Simulation summary

uncovered W(110) compared with OH/NH-terminated β-Si3N4(0001) (6.0 and 6.0 per nm² respectively), initial uptake of tetrakis(dimethylamido)hafnium after the inhibitor butanal (100 Pa; a layer with a one-molecule gap in each cell wherever it stays), precursor supplied at 10 Pa
functional: transition-state theory on r2SCAN+rVV10 (no better than guessing on published processes)
remark: this method missed its lab check on sticking probabilities; first steps on ideal surfaces, not a film's selectivity; the limits are for a further step that takes 1 s or no time; the slab has a lower form; this approach missed its lab check on selectivity; uptake on W(110) may be too high
lower limit of log10 of the uptake rate on W(110) over that on hydroxylated Si3N4 (150 °C): -4.1
lower limit of log10 of the uptake rate on W(110) over that on hydroxylated Si3N4 (250 °C): -5.4
lower limit of log10 of the uptake rate on W(110) over that on hydroxylated Si3N4 (350 °C): -6.1
upper limit of log10 of the uptake rate on W(110) over that on hydroxylated Si3N4 (150 °C): -1.2
upper limit of log10 of the uptake rate on W(110) over that on hydroxylated Si3N4 (250 °C): -3.0
upper limit of log10 of the uptake rate on W(110) over that on hydroxylated Si3N4 (350 °C): -4.2